First-principles data

LDA run on VTiCN (R3m), (11-20) surface, 7.3 Å film finished: surface formation energy = 3.40 J/m^2